DFT results

r2SCAN molecular dynamics run on amorphous HfO2 with 6.7 OH per nm², then modified (OH replaced by Br: 6.7 per nm²), recoil ejection of HfBr2 from the surface, kick along the outward normal to the group HfBr2 as a whole, which has 2 Hf-O and 1 Hf-Br bonds to the surface and whose Hf lies 2.07 Å below the highest atom, 1.19 nm² cell at 0 K (remark: not checked against measurements; a learned potential made the glass) finished: outward kinetic energy left to the HfBr3O once it has escaped (estimated after a recoil of 11.42 eV) = 0.05 eV, outward kinetic energy left to the HfBr2O once it has escaped (estimated after a recoil of 16.58 eV) = 6.29 eV